DFT results

Compound  Symmetry  System  Method  Computed min. direct gap [eV]
Rb₂O  Fm3̄m, No. 225  at the lattice parameters of K₂O  AM05  2.850